NaHgI (Cmcm)
functional: r2SCAN+rVV10
ΔE_f: -0.92 eV atom⁻¹

La₂CBr₂ (P3̄m1, trigonal)
functional: r2SCAN+rVV10
mean atomic volume: 28.2 Å³/atom